Computed values

At the r2SCAN meta-GGA level, an O atom (bonded to 3 In and 1 Ga; to 2 In and 1 Ga without the defect; 3.36 Å from the defect) at an O vacancy (charge 0; the missing O was bonded to 3 In; nearest metals In at 1.9 Å, In at 2.1 Å, In at 2.4 Å, Ga at 3.3 Å and Ga at 3.6 Å) in low-density amorphous structure of InGaZnO4 at 4.75 grams per cubic centimetre (remark: not checked against measurements; a learned potential made the glass; with the core hole its sign may differ) shows an initial-state oxygen 1s core-electron binding energy minus its mean value in the film without defects of 0.06 eV and an initial-state O 1s core-level binding energy shift relative to the same atom in the defect-free structure of 0.05 eV.